Calculated properties

PBEsol on HSE06 geometries gives F on O's site next to Ti on Hf's site in HfO2 (Pca21) (charge 0, spin 1/2, on the O site with 3 Hf at a mean 2.10 Å, about C1 symmetry, nucleus: Ti with 6 O at 2.04 to 2.39 Å and 1 F at 2.15 Å, part of the defect and with the most spin) (remark: not checked against measurements; the electron may be partly the host's own) a quadrupole coupling eQVzz/h of ⁴⁷Ti of 45.0 MHz.